Ru5Rh (Pmm2), +4.5% [100] uniaxial strain, lateral dimensions fixed
functional: DFT (PBE)
average distance from each atom to its closest neighbor: 2.659 angstrom
shortest Ru–X distance (X in the first shell): 2.646 angstrom
d_max from Ru to its first coordination shell: 2.845 angstrom

GeSi2C3 (P63mc), on the lattice of TiSi2C3
functional: DFT (PBEsol)
average distance from each atom to its closest neighbor: 1.920 angstrom
average Ge-site bond length (4 nearest neighbors): 1.971 angstrom

BeHg2Zn (P21), -1.5% [001] uniaxial strain, lateral dimensions fixed
functional: DFT (PBEsol)
average distance from each atom to its closest neighbor: 2.426 angstrom
shortest Be–X distance (X in the first shell): 2.356 angstrom
d_max from Be to its first coordination shell: 2.563 angstrom

CdAl2GeO6 (R3), shear strain of +2.25% between the [1-100] and [11-20] directions
functional: DFT (PBE)
average distance from each atom to its closest neighbor: 1.916 angstrom
shortest Ge–X distance (X in the first shell): 1.893 angstrom
d_max from Ge to its first coordination shell: 2.033 angstrom

HfZrN2Br2, atomically thin sheet
functional: DFT (LDA)
average distance from each atom to its closest neighbor: 2.352 angstrom
z_max − z_min of the atomic positions: 6.457 angstrom
a: 3.577 angstrom
average Br-site bond length (12 nearest neighbors): 3.284 angstrom

CoAg (P-3m1), in the CoCu lattice
functional: DFT (PBE)
average distance from each atom to its closest neighbor: 2.400 angstrom
average Ag-site bond length (12 nearest neighbors): 2.588 angstrom

MoPdGe (P4/nmm), on the lattice of IrPdGe
functional: DFT (PBE)
average distance from each atom to its closest neighbor: 2.547 angstrom
average Mo-site bond length (12 nearest neighbors): 2.751 angstrom

Sb6TeSe5 (P3m1), in the Bi6TeSe5 lattice
functional: PBE+D3(BJ)
average distance from each atom to its closest neighbor: 2.924 angstrom
average first-shell bond length around the Sb site: 3.002 angstrom

TiMoCN (P3m1), on the lattice of ZrMoCN
functional: DFT (LDA)
average distance from each atom to its closest neighbor: 2.192 angstrom
average Ti-site bond length (6 nearest neighbors): 2.238 angstrom

Sn2TeSe, atomically thin sheet, in the Ge2TeSe lattice
functional: DFT (PBE)
average distance from each atom to its closest neighbor: 2.863 angstrom
z_max − z_min of the atomic positions: 3.126 angstrom
average first-shell bond length around the Sn site: 2.973 angstrom

BiSbSeTe2, atomically thin sheet
functional: DFT (PBEsol)
average distance from each atom to its closest neighbor: 2.992 angstrom
z_max − z_min of the atomic positions: 7.114 angstrom
a: 4.203 angstrom
average Bi-site bond length (6 nearest neighbors): 3.038 angstrom

MoReSe4, atomically thin sheet, biaxially strained in plane by +0.75%
functional: DFT (PBEsol)
average distance from each atom to its closest neighbor: 2.506 angstrom
z_max − z_min of the atomic positions: 3.560 angstrom
shortest Se–X distance (X in the first shell): 2.487 angstrom
d_max from Se to its first coordination shell: 2.583 angstrom

Hf3TiO8 (P-4m2), in the Hf3ZrO8 lattice
functional: DFT (PBE)
average distance from each atom to its closest neighbor: 2.049 angstrom
average Ti-site bond length (4 nearest neighbors): 2.012 angstrom

Zn3Ga2O6 (R3m), +2% equibiaxial strain in (0001), other strain components zero
functional: DFT (PBE)
average distance from each atom to its closest neighbor: 2.009 angstrom
shortest Ga–X distance (X in the first shell): 1.907 angstrom
d_max from Ga to its first coordination shell: 2.136 angstrom

W3MoO12 (P4), -1.5% equibiaxial strain in (001), other strain components zero
functional: DFT (PBEsol)
average distance from each atom to its closest neighbor: 1.823 angstrom
shortest W–X distance (X in the first shell): 1.752 angstrom
d_max from W to its first coordination shell: 1.899 angstrom

A15 V3Ga (Pm-3n), +2% biaxial strain in the (001) plane, other dimensions held
functional: DFT (PBE)
average distance from each atom to its closest neighbor: 2.466 angstrom
shortest Ga–X distance (X in the first shell): 2.699 angstrom
d_max from Ga to its first coordination shell: 2.719 angstrom

TaSiC2 (P63mc), in the TiSiC2 lattice
functional: DFT (PBE)
average distance from each atom to its closest neighbor: 1.930 angstrom
average Ta-site bond length (4 nearest neighbors): 2.049 angstrom

calcite-type gallium borate, -1.5% [1-100] uniaxial strain, lateral dimensions fixed
functional: DFT (PBEsol)
average distance from each atom to its closest neighbor: 1.497 angstrom
shortest Ga–X distance (X in the first shell): 1.973 angstrom
d_max from Ga to its first coordination shell: 1.995 angstrom

LaAgZnAs2 (P3m1), +1.8% shear strain between [1-100] and [0001]
functional: DFT (PBEsol)
average distance from each atom to its closest neighbor: 2.663 angstrom
shortest As–X distance (X in the first shell): 2.576 angstrom
d_max from As to its first coordination shell: 2.671 angstrom

TaNbRu6 (P4/mmm), +1.5% biaxial strain in the (100) plane, other dimensions held
functional: DFT (PBEsol)
average distance from each atom to its closest neighbor: 2.742 angstrom
shortest Ru–X distance (X in the first shell): 2.741 angstrom
d_max from Ru to its first coordination shell: 2.763 angstrom

Bi5SbS9, atomically thin sheet, biaxially strained in plane by +1%
functional: DFT (PBE)
average distance from each atom to its closest neighbor: 2.752 angstrom
z_max − z_min of the atomic positions: 6.551 angstrom
shortest Sb–X distance (X in the first shell): 2.585 angstrom
d_max from Sb to its first coordination shell: 2.585 angstrom

Mo4AlS8 (F-43m), +1.5% equibiaxial strain in (001), other strain components zero
functional: DFT (PBEsol)
average distance from each atom to its closest neighbor: 2.320 angstrom
shortest Al–X distance (X in the first shell): 2.291 angstrom
d_max from Al to its first coordination shell: 2.291 angstrom

Pb3C2Ge (P3m1), +1.5% equibiaxial strain in (0001), other strain components zero
functional: DFT (PBE)
average distance from each atom to its closest neighbor: 2.413 angstrom
shortest C–X distance (X in the first shell): 2.302 angstrom
d_max from C to its first coordination shell: 2.443 angstrom

LaNi2P2 (I4/mmm), shear strain of +3.6% between the [110] and [001] directions
functional: DFT (PBE)
average distance from each atom to its closest neighbor: 2.448 angstrom
shortest Ni–X distance (X in the first shell): 2.294 angstrom
d_max from Ni to its first coordination shell: 2.329 angstrom

BiSb2Se3 (P3m1), in the BiSb2Te3 lattice
functional: PBE+D3(BJ)
average distance from each atom to its closest neighbor: 2.930 angstrom
average first-shell bond length around the Se site: 3.074 angstrom

willemite-II silicon nitride, +3% equibiaxial strain in (111), other strain components zero
functional: DFT (PBE)
average distance from each atom to its closest neighbor: 1.782 angstrom
shortest N–X distance (X in the first shell): 1.778 angstrom
d_max from N to its first coordination shell: 1.802 angstrom

Te2MoO9 (P4/mmm), in the W2MoO9 lattice
functional: DFT (LDA)
average distance from each atom to its closest neighbor: 1.887 angstrom
average Te-site bond length (6 nearest neighbors): 1.896 angstrom

GeSi3 (P3m1), +2% equibiaxial strain in (10-10), other strain components zero
functional: DFT (LDA)
average distance from each atom to its closest neighbor: 2.376 angstrom
shortest Ge–X distance (X in the first shell): 2.385 angstrom
d_max from Ge to its first coordination shell: 2.438 angstrom

AuScCl4 (C2/m), in the AuInCl4 lattice
functional: PBE+D3(BJ)
average distance from each atom to its closest neighbor: 2.527 angstrom
average Sc-site bond length (6 nearest neighbors): 2.514 angstrom

Ru2CoPd (P4/mmm), in the Fe2CoPd lattice
functional: DFT (PBE)
average distance from each atom to its closest neighbor: 2.528 angstrom
average Ru-site bond length (13 nearest neighbors): 2.669 angstrom

MgZnSe2 (P3m1), +1.6% equibiaxial strain in (0001), other strain components zero
functional: DFT (PBEsol)
average distance from each atom to its closest neighbor: 2.495 angstrom
shortest Mg–X distance (X in the first shell): 2.552 angstrom
d_max from Mg to its first coordination shell: 2.603 angstrom

InGa3Al2P6 (Cm), in the InGa3Al2As6 lattice
functional: DFT (PBE)
average distance from each atom to its closest neighbor: 2.489 angstrom
average P-site bond length (4 nearest neighbors): 2.520 angstrom